molybdenum phosphide (MoP) (#187), (11-20) face, thickness t = 8.1 Å / DFT-PBEsol / work function φ: 4.61 eV